First-principles data

α-aluminum oxide in R-3c, point defect Co_Al, charge -2, spin 1, about C3 symmetry, nucleus: Al with 6 O at 1.90 to 1.93 Å, 2.6 Å from the atom with the most spin; r2SCAN on HSE06 geometries; ²⁷Al CQ: 0.98 MHz; atomic spin population (Voronoi partitioning): -0.003 electrons
aluminum nitride, Sc_Al–Va_Al, charge 0, spin 3/2, about Cs symmetry, nucleus: Al with 4 N at 1.86 to 1.89 Å, 3.8 Å from the atom with the most spin, mean of 2 alike; DD-PBE0 on HSE06 geometries; ²⁷Al CQ: -3.12 MHz; atomic spin population (Voronoi partitioning): -0.001 electrons